CoMn$_3$P$_2$ (Pmc2$_1$) | DFT-r2SCAN | ħω_p 0.41 eV | Fermi velocity v$_F$ (rms) 1.16 ×10⁵ m/s | ρ$_{0λ}$ product 367 ×10⁻¹⁶ Ω m² | ħω_p,min 0.31 eV | maximum Drude plasma frequency 0.51 eV | ρλ product along the best axis 242 ×10⁻¹⁶ Ω m²
Cu$_3$F$_7$Zn (R3m) | r²SCAN+U | ħω_p 0.32 eV | Fermi velocity v$_F$ (rms) 0.49 ×10⁵ m/s | ρ$_{0λ}$ product 253 ×10⁻¹⁶ Ω m² | ħω_p,min 0.29 eV | maximum Drude plasma frequency 0.37 eV | ρλ product along the best axis 181 ×10⁻¹⁶ Ω m²
CN$_4$Ti$_8$ (P$\bar{4}$m2) | DFT-r2SCAN | ħω_p 2.78 eV | Fermi velocity v$_F$ (rms) 2.41 ×10⁵ m/s | ρ$_{0λ}$ product 17.9 ×10⁻¹⁶ Ω m² | ħω_p,min 2.66 eV | maximum Drude plasma frequency 3.00 eV | ρλ product along the best axis 16.2 ×10⁻¹⁶ Ω m²
ZrNi5P (P4/mmm) | DFT-r2SCAN | ħω_p 2.59 eV | Fermi velocity v$_F$ (rms) 2.54 ×10⁵ m/s | ρ$_{0λ}$ product 22.1 ×10⁻¹⁶ Ω m² | ħω_p,min 2.43 eV | maximum Drude plasma frequency 2.66 eV | ρλ product along the best axis 18.9 ×10⁻¹⁶ Ω m²